alpha-SnO in P4/nmm, F on O's site, with the pure elements as reservoirs
functional: r2SCAN+rVV10 with HSE06 band edges
remark: an unsure finite-size correction; not checked against measurements
defect formation enthalpy with the Fermi energy at midgap: -0.32 eV
energetically most favorable charge state, Fermi level halfway between VBM and CBM: 1 e

3C-SiC in F-43m, interstitial Ar, with the pure elements as reservoirs
functional: hybrid DFT (HSE06)
remark: a lower state may be missing; not checked against measurements
defect formation enthalpy with the Fermi energy at midgap: 13.92 eV
energetically most favorable charge state, Fermi level halfway between VBM and CBM: 2 e
formation energy (charge +2, Fermi level at VBM): 11.70 eV
formation energy (charge +1, Fermi level at VBM): 13.13 eV
formation energy (charge 0, Fermi level at VBM): 15.20 eV

InSb-I, oxygen interstitial defect (O_i), using elemental reference phases for the atomic chemical potentials
functional: hybrid DFT (HSE06)
remark: an unsure finite-size correction; a lower state may be missing; not checked against measurements
defect formation enthalpy with the Fermi energy at midgap: -0.70 eV
energetically most favorable charge state, Fermi level halfway between VBM and CBM: 0.00 e
formation energy (charge 0, Fermi level at VBM): -0.70 eV

rhombohedral BaTiO3 in R3m, Cu on Ba's site, with the pure elements as reservoirs
functional: hybrid DFT (HSE06)
remark: not checked against measurements
defect formation enthalpy with the Fermi energy at midgap: 6.41 eV
energetically most favorable charge state, Fermi level halfway between VBM and CBM: 0.00 e
formation energy (charge +1, Fermi level at VBM): 5.05 eV
formation energy (charge 0, Fermi level at VBM): 6.41 eV
formation energy (charge -1, Fermi level at VBM): 9.09 eV

cubic BN, germanium substituting for boron (GeB), using elemental reference phases for the atomic chemical potentials
functional: r2SCAN with HSE06 band edges
remark: not converged with the cell's size; not checked against measurements
defect formation enthalpy with the Fermi energy at midgap: 6.21 eV
energetically most favorable charge state, Fermi level halfway between VBM and CBM: 1 e

HfZrO4 in #2, lanthanum substituting for zirconium (LaZr), atomically ordered alloy, each species in equilibrium with its pure elemental phase
functional: hybrid DFT (HSE06)
remark: a hybrid suits this metal reservoir poorly; not checked against measurements
defect formation enthalpy with the Fermi energy at midgap: 2.23 eV
energetically most favorable charge state, Fermi level halfway between VBM and CBM: -1 e
formation energy (charge +1, Fermi level at VBM): 3.14 eV
formation energy (charge -1, Fermi level at VBM): 4.95 eV

monoclinic ZrO2 in #14, titanium substituting for zirconium (TiZr), using elemental reference phases for the atomic chemical potentials
functional: r2SCAN with HSE06 band edges
remark: not checked against measurements
defect formation enthalpy with the Fermi energy at midgap: 1.74 eV
energetically most favorable charge state, Fermi level halfway between VBM and CBM: 0.00 e

GeSi3 in #115, tin substituting for silicon (SnSi), ordered alloy, Wyckoff position 2g with 2 Si and 2 Ge neighbors at an average distance of 2.38 Å, chemical potentials of the pure elements
functional: r2SCAN with HSE06 band edges
remark: not checked against measurements
defect formation enthalpy with the Fermi energy at midgap: 0.50 eV
energetically most favorable charge state, Fermi level halfway between VBM and CBM: 0.00 e

cubic BAs in F-43m, interstitial Li, with the pure elements as reservoirs
functional: rev-vdW-DF2 with HSE06 band edges
remark: a lower state may be missing; not checked against measurements
defect formation enthalpy with the Fermi energy at midgap: 1.05 eV
energetically most favorable charge state, Fermi level halfway between VBM and CBM: 1 e

cubic SrTiO3 in #221, boron interstitial defect (B_i), using elemental reference phases for the atomic chemical potentials
functional: r2SCAN with HSE06 band edges
remark: a lower state may be missing; not checked against measurements
defect formation enthalpy with the Fermi energy at midgap: -3.00 eV
energetically most favorable charge state, Fermi level halfway between VBM and CBM: 3 e

sphalerite ZnTe, tantalum interstitial defect (Ta_i), using elemental reference phases for the atomic chemical potentials
functional: rev-vdW-DF2 with HSE06 band edges
remark: a lower state may be missing; not checked against measurements
defect formation enthalpy with the Fermi energy at midgap: 4.33 eV
energetically most favorable charge state, Fermi level halfway between VBM and CBM: 1 e

rutile SnO2 in #136, zirconium substituting for tin (ZrSn), using elemental reference phases for the atomic chemical potentials
functional: r2SCAN with HSE06 band edges
remark: not checked against measurements
defect formation enthalpy with the Fermi energy at midgap: -5.20 eV
energetically most favorable charge state, Fermi level halfway between VBM and CBM: 0.00 e

cubic CdS in #216, arsenic interstitial defect (As_i), using elemental reference phases for the atomic chemical potentials
functional: hybrid DFT (HSE06)
remark: a lower state may be missing; not checked against measurements
defect formation enthalpy with the Fermi energy at midgap: 2.65 eV
energetically most favorable charge state, Fermi level halfway between VBM and CBM: 1 e
formation energy (charge +1, Fermi level at VBM): 1.59 eV
formation energy (charge 0, Fermi level at VBM): 3.15 eV

alpha-GeTe in #160, zirconium substituting for germanium (ZrGe), using elemental reference phases for the atomic chemical potentials
functional: rev-vdW-DF2 with HSE06 band edges
remark: not checked against measurements
defect formation enthalpy with the Fermi energy at midgap: -0.56 eV
energetically most favorable charge state, Fermi level halfway between VBM and CBM: 2 e

In3AlAs4 in P-43m, Na on In's site, an ordered alloy, with the pure elements as reservoirs
functional: r2SCAN+rVV10 with HSE06 band edges
remark: not checked against measurements
defect formation enthalpy with the Fermi energy at midgap: 1.93 eV
energetically most favorable charge state, Fermi level halfway between VBM and CBM: -1 e

corundum (Al2O3), scandium substituting for aluminum (ScAl), using elemental reference phases for the atomic chemical potentials
functional: r2SCAN with HSE06 band edges
remark: not checked against measurements
defect formation enthalpy with the Fermi energy at midgap: -0.34 eV
energetically most favorable charge state, Fermi level halfway between VBM and CBM: 0.00 e

2H-MoTe2, germanium substituting for tellurium (GeTe), using elemental reference phases for the atomic chemical potentials
functional: rev-vdW-DF2 with HSE06 band edges
remark: not checked against measurements
defect formation enthalpy with the Fermi energy at midgap: 1.49 eV
energetically most favorable charge state, Fermi level halfway between VBM and CBM: 0.00 e

α-As2Se3, hydrogen substituting for selenium (HSe), occupying the 4e lattice site, which has 2 arsenic nearest neighbours at 2.41 Å on average, with atoms exchanged with the pure elemental phases
functional: r2SCAN+rVV10 with HSE06 band edges
remark: not checked against measurements
defect formation enthalpy with the Fermi energy at midgap: 1.19 eV
energetically most favorable charge state, Fermi level halfway between VBM and CBM: 0.00 e

γ-InSe in R3m, P on Se's site, on the 3a site with 3 In neighbours at a mean 2.65 Å, with the pure elements as reservoirs
functional: r2SCAN+rVV10 with HSE06 band edges
remark: not checked against measurements
defect formation enthalpy with the Fermi energy at midgap: 1.55 eV
energetically most favorable charge state, Fermi level halfway between VBM and CBM: -1 e

CuAu-ordered GaAlAs2 in #115, phosphorus substituting for arsenic (PAs), atomically ordered alloy, each species in equilibrium with its pure elemental phase
functional: hybrid DFT (HSE06)
remark: not checked against measurements
defect formation enthalpy with the Fermi energy at midgap: -0.15 eV
energetically most favorable charge state, Fermi level halfway between VBM and CBM: 0.00 e
formation energy (charge 0, Fermi level at VBM): -0.15 eV

cubic Y2O3 in Ia-3, interstitial Ag, with the pure elements as reservoirs
functional: rev-vdW-DF2 with HSE06 band edges
remark: a lower state may be missing; not checked against measurements
defect formation enthalpy with the Fermi energy at midgap: 3.46 eV
energetically most favorable charge state, Fermi level halfway between VBM and CBM: 1 e

rutile TiO2 in #136, carbon substituting for oxygen (CO), using elemental reference phases for the atomic chemical potentials
functional: r2SCAN with HSE06 band edges
remark: an unsure finite-size correction; not checked against measurements
defect formation enthalpy with the Fermi energy at midgap: 1.06 eV
energetically most favorable charge state, Fermi level halfway between VBM and CBM: 6 e

ScAl7N8 in #8, zirconium substituting for aluminum (ZrAl), chemically ordered alloy, 2a site, 4 N neighbors, mean bond length 1.91 Å, elemental reservoirs
functional: rev-vdW-DF2 with HSE06 band edges
remark: not checked against measurements
defect formation enthalpy with the Fermi energy at midgap: 0.41 eV
energetically most favorable charge state, Fermi level halfway between VBM and CBM: 1 e

Si2ON2 in #36, scandium substituting for silicon (ScSi), using elemental reference phases for the atomic chemical potentials
functional: hybrid DFT (HSE06)
remark: a lower state may be missing; a hybrid suits this metal reservoir poorly; not checked against measurements
defect formation enthalpy with the Fermi energy at midgap: 0.08 eV
energetically most favorable charge state, Fermi level halfway between VBM and CBM: -1 e
formation energy (charge +1, Fermi level at VBM): 2.40 eV
formation energy (charge 0, Fermi level at VBM): 2.57 eV
formation energy (charge -1, Fermi level at VBM): 3.38 eV
formation energy (charge -3, Fermi level at VBM): 15.77 eV